DFT results

Crystal & Case & Method & Remark & Result \\
\hline
α-cristobalite SiO2(101) with 2.4 OSiMe3 and 2.4 OH per nm² & S atom (in COS; bonded to C) of reacted COS (turned into C2H3OS (with CH3 from the slab, on Si)), coverage 0.61 per nm² & HSE06 ΔSCF on r2SCAN+rVV10 geometries & not checked against measurements; one of several forms of this termination; other products may be lower & S 2p3/2 BE shift (reference: S attached to C in COS vapor) -3.50 eV \\
hydroxylated monoclinic HfO2(-111), with 2.3 terminal OH and 2.3 bridging OH per nm² & S atom (bonded to O and Cl, and to O of the surface; accepting an H bond from O) of intact adsorbed SOCl2, coverage 0.76 per nm² & HSE06 ΔSCF on r2SCAN+rVV10 geometries & not checked against measurements; partly dissociated, with a bond stretched by over 18%; at best metastable, as a reacted form is lower; less sure, as electrons probably drifted into a level that the hole pulls down & ΔE$_b$(S 2p3/2) relative to the S site with bonds to O and 2 Cl in an isolated SOCl$_2$ molecule -2.26 eV \\